DFT results

## monoclinic LiBi7Ni3SeO24 (P2)
r²SCAN+U results
remark: the magnetic order is undecided
highest magnetic moment on any atom: 1.68 μB
saturation magnetisation μ_0M_s: 0.00 T
energy of the lowest non-ferromagnetic order relative to the ferromagnetic state: -13 meV per magnetic atom

## cubic TiVMnFe (F-43m)
r2SCAN meta-GGA results
highest magnetic moment on any atom: 2.40 μB
saturation magnetisation μ_0M_s: 0.23 T
abs((N_↑ − N_↓)/(N_↑ + N_↓)) at E_F: 8 %
energy of the lowest non-ferromagnetic order relative to the ferromagnetic state: -17 meV per magnetic atom

## monoclinic TiTa5Re10N24 (C2/m)
r2SCAN meta-GGA results
remark: the magnetic order is undecided
highest magnetic moment on any atom: 0.17 μB
saturation magnetisation μ_0M_s: 0.00 T
abs((N_↑ − N_↓)/(N_↑ + N_↓)) at E_F: 0.00 %
energy of the lowest non-ferromagnetic order relative to the ferromagnetic state: -3 meV per magnetic atom

## BaCaFeCu3As4 (Cmmm)
r2SCAN meta-GGA results
highest magnetic moment on any atom: 2.95 μB
saturation magnetisation μ_0M_s: 0.00 T
abs((N_↑ − N_↓)/(N_↑ + N_↓)) at E_F: 0.00 %
energy of the lowest non-ferromagnetic order relative to the ferromagnetic state: -36 meV per magnetic atom

## Na2Hf6Ga3N4 (P3m1)
r²SCAN+rVV10 results
remark: the magnetic order is undecided
highest magnetic moment on any atom: 0.11 μB
saturation magnetisation μ_0M_s: 0.04 T
abs((N_↑ − N_↓)/(N_↑ + N_↓)) at E_F: 8 %

## NiSbAsO4 (Pbam)
r²SCAN+U results
highest magnetic moment on any atom: 1.70 μB
saturation magnetisation μ_0M_s: 0.00 T
energy of the lowest non-ferromagnetic order relative to the ferromagnetic state: -7 meV per magnetic atom

## tetragonal Ba2Nb4O7 (I4/mmm)
r2SCAN meta-GGA results
remark: the magnetic order is undecided
highest magnetic moment on any atom: 0.17 μB
saturation magnetisation μ_0M_s: 0.02 T
abs((N_↑ − N_↓)/(N_↑ + N_↓)) at E_F: 62 %
energy of the lowest non-ferromagnetic order relative to the ferromagnetic state: 0.0 meV per magnetic atom

## monoclinic Fe2NiSb2 (C2/m)
r2SCAN meta-GGA results
remark: the magnetic order is undecided
highest magnetic moment on any atom: 2.90 μB
saturation magnetisation μ_0M_s: 0.74 T
abs((N_↑ − N_↓)/(N_↑ + N_↓)) at E_F: 26 %
energy of the lowest non-ferromagnetic order relative to the ferromagnetic state: 0.0 meV per magnetic atom

## tetragonal ZnMn3Al8O16 (P-4m2)
r²SCAN+U results
remark: the magnetic order is undecided
highest magnetic moment on any atom: 4.02 μB
saturation magnetisation μ_0M_s: 0.21 T
energy of the lowest non-ferromagnetic order relative to the ferromagnetic state: -19 meV per magnetic atom

## rhombohedral Ag3HgRu4O12 (R3m)
r2SCAN meta-GGA results
highest magnetic moment on any atom: 1.29 μB
saturation magnetisation μ_0M_s: 0.23 T
abs((N_↑ − N_↓)/(N_↑ + N_↓)) at E_F: 14 %
energy of the lowest non-ferromagnetic order relative to the ferromagnetic state: -64 meV per magnetic atom

## monoclinic La2AlRuO6 (P21/c)
r2SCAN meta-GGA results
remark: the magnetic order is undecided
highest magnetic moment on any atom: 0.60 μB
saturation magnetisation μ_0M_s: 0.10 T
abs((N_↑ − N_↓)/(N_↑ + N_↓)) at E_F: 100 %
energy of the lowest non-ferromagnetic order relative to the ferromagnetic state: 0.0 meV per magnetic atom

## triclinic MgHg10TcSe4S8 (P1)
r²SCAN+rVV10 results
highest magnetic moment on any atom: 3.00 μB
saturation magnetisation μ_0M_s: 0.00 T
abs((N_↑ − N_↓)/(N_↑ + N_↓)) at E_F: 0.00 %
energy of the lowest non-ferromagnetic order relative to the ferromagnetic state: -24 meV per magnetic atom